DFT results

[PBEsol] cubic ZnMgSi (space group F4̄3m): bulk modulus B0 = 71 GPa
[MACE-MPA-0 (machine-learned potential)] tetragonal Al₂ZnCu₄Ti (space group P4/mmm): Hill shear modulus = 44.10 GPa, Hill Young's modulus EH = 118.2 GPa, elastic constant C11 = 227.0 GPa, elastic constant C12 = 47.78 GPa, elastic constant C13 = 117.2 GPa, elastic constant C33 = 119.9 GPa
[PBEsol] rhombohedral RbBrCl₂ (space group R3̄m): lowest zone-center optical phonon frequency (negative if imaginary) = 53.45 1/cm, mean high-frequency relative permittivity = 3.396, static refractive index n(0) averaged over directions = 1.843, optical birefringence (extraordinary minus ordinary) = 0.591
[HSE06] rhombohedral TiAg₃F₇ (space group R3m), uniaxial strain ∥ [112̄0]: +2%: theoretical band-gap energy = 3.4 eV